Calculated properties

1. amorphous form of InGaZnO4, O atom (neighbours Ga at 1.91 Å (which has 4 O), Ga at 1.92 Å (4 O), Ga at 1.97 Å (5 O), Zn at 2.06 Å (6 O)), pristine, quenched model 2, 1 eV broadening, energies calibrated against the measured ZnO peak: r2SCAN with a full core hole (remark: not checked against measurements; a learned potential made the glass) O K-edge XAS peak cross-section (1st of 2 peaks) 1.13 Mb, O K-edge XAS peak cross-section (peak 2 of 2) 0.84 Mb